{"formula": "a-InGaZnO4 (low density, 4.75 g/cc)", "case": "O atom (neighbours Ga at 1.85 Å (which has 4 O), Zn at 1.94 Å (4 O), In at 2.17 Å (5 O), In at 2.31 Å (5 O)), sample 4, generated by quenching, no defect introduced, smeared by 1 eV, energy axis anchored to the peak position measured for ZnO", "xc": "LAK with a full core hole on r2SCAN geometries", "remark": "such values missed their lab check; a learned potential made the glass", "X-ray absorption onset E_onset at the O K edge (0.25 Mb criterion) [eV]": 532.51, "E_centroid (O K-edge XAS, 528–548 eV) [eV]": 538.54, "photon energy of the 1st of 2 absorption maxima at the oxygen K edge [eV]": 534.2, "O K-edge XAS peak position (peak 2 of 2) [eV]": 537.2}